Calculated properties

Li7Cu in No. 65; HSE (remark: doubtful: it includes the strain energy of another functional's geometry); formation energy: 0.01 eV per atom
HfAsO4F in No. 12; SevenNet-0 (machine-learned potential); formation energy: -2.44 eV per atom